Simulation summary

With HSE06, we obtain for Fr3CuAg2Bi2 (C2/m) a calculated smallest direct gap of 1.715 eV and a hole mass (harmonic mean over directions) of 0.577 m_e.
Calculations on rhombohedral ordered Cd0.4Zn0.6S0.4Te0.6 (R3m, rhombohedral) (+2% (0001) biaxial strain) with GGA-PBEsol yield a calculated smallest direct gap of 0.185 eV.
With r²SCAN, we obtain for monoclinic TiAsTe4 (P2/m, monoclinic) a reflectance at 589 nm of 38.56 %, a refractive index at 589 nm of 2.990, an extinction coefficient at 589 nm of 1.883, a refractive index at 193 nm of 1.037 and an extinction coefficient at 193 nm of 1.140.
With GGA-PBEsol, we obtain for Cu2GaAlO4 (P-3m1) (remark: without LO-TO splitting) a top optical phonon of 775 cm⁻¹.
With GGA-PBEsol, we obtain for rhombohedral manganese bismuth aluminum oxide (MnBi2AlO6) (R3, rhombohedral) (remark: without LO-TO splitting) a top optical phonon of 662 cm⁻¹.
With PBEsol+DMFT, we obtain for Ti3GeN2 (P63/mmc) a largest lasting moment of a d shell in the paramagnet of 0.081 μB, a largest instantaneous moment of a d shell of 1.549 μB and a mass enhancement of the quasiparticles of 1.179.
Calculations on trigonal AlPSiS (P3m1, trigonal) with rev-vdW-DF2 yield a volume of 21 Å³ per atom.
Calculations on monoclinic LiMgAg2Au3 intermetallic (C2, monoclinic) with HSE12s yield a calculated band gap of 0.0 eV.
Calculations on trigonal In2Al4As3P3 (P3m1, trigonal) (-1.5% (0001) biaxial strain) with HSE06 yield a volume of 23 Å³ per atom.
Calculations on monoclinic C4H9N (P2_1/c, monoclinic) (under +2.25% shear between [100] and [010]) with HSE06+D3 yield a mean distance to the nearest neighbour of 1.082 Å, a shortest distance from N to its first shell of neighbours of 1.025 Å and a longest distance from N to its first shell of neighbours of 1.025 Å.
With PET-OMAD-S (machine-learned potential), we obtain for monoclinic platinum palladium silicide (PtPdSi2) (P2_1/m, monoclinic) (+2.4% (010) biaxial strain) an energy relative to the unstrained cell of 7.966 meV/atom and a mean in-plane stress, positive in tension of 3.645 GPa.
With r²SCAN, we obtain for cubic iron cobalt nitride (Fe3CoN4) (P-43m, cubic) (biaxially strained by +1.5% in the (001) plane, cell otherwise fixed) a density of states within about 0.2 eV of the Fermi level of 0.458 states/eV per atom and a mean in-plane stress, positive in tension of 8.835 GPa.
With PET-OMat-S (machine-learned potential), we obtain for tetragonal Fe3Ir intermetallic (P4/mmm, tetragonal) (biaxially strained by +3.6% in the (001) plane, cell otherwise fixed) an energy relative to the unstrained cell of 41.86 meV/atom and a mean in-plane stress, positive in tension of 14.38 GPa.
With r²SCAN, we obtain for La2AsSe (P4/mmm) a density of 6.166 g/cm³ and a mean distance to the nearest neighbour of 3.071 Å.
Calculations on orthorhombic FeNi intermetallic (Pmma, orthorhombic) (in the FePd lattice) with WC yield a density of states within about 0.2 eV of the Fermi level of 1.053 states/eV per atom, a mean Fermi velocity of 2.672 10⁵ m/s, a spin polarisation near the Fermi level of -65.88 % and a largest spin moment on one atom of 2.954 μB. As measured, unstrained Fe0.5Ni0.5 (alloy, Fm-3m) has an ordered moment of 2.6 μB (for Fe, neutron diffraction and magnetometry).
Calculations on orthorhombic ordered Mg0.4Cd0.6S0.8Se0.2 (Imm2, orthorhombic) with HSE06 yield an energy of formation of -1.0 eV per atom.
Calculations on tetragonal LiLa2AgO2S2 (P-4m2, tetragonal) with MACE-MPA-0 (machine-learned potential) yield an energy of formation of -2.3 eV per atom.
Calculations on Ti5Au7 (C2/m) with r²SCAN yield an energy of formation of -0.4 eV per atom.
With LDA, we obtain for trigonal TaSnSSe3 (P3m1, trigonal) (remark: doubtful: it includes the strain energy of another functional's geometry) an energy of formation of -0.6 eV per atom.
Calculations on gray arsenic (under uniaxial strain of +3% in the [11-20] direction) with HSE06+D3(BJ) yield an energy relative to the unstrained cell of 7.061 meV/atom and a uniaxial stress, positive in tension of 3.755 GPa.
Calculations on tetragonal ordered FrNa0.5Li0.5Se (P-4m2, tetragonal) with HSE06 yield a calculated band gap of 2.7 eV.
Calculations on trigonal lithium magnesium nickel hydride (Li2MgNi3H9) (P-3m1, trigonal) with vdW-DF-C09 yield a density of states within about 0.4 eV of the Fermi level of 0.136 states/eV per atom.
Calculations on γ-Na2UF6 with HSE06 yield a largest spin moment on one atom of 1.982 μB.
Calculations on orthorhombic PtCoNi14 intermetallic (Amm2, orthorhombic) with r²SCAN yield an energy of formation of 0.0 eV per atom.